PrZrCl7 [P-1] / r2SCAN+rVV10 / E_form: -2.40 eV per atom
LiMoO₃ [R3c] / vdW-DF3-opt2 / E_form: -2.22 eV per atom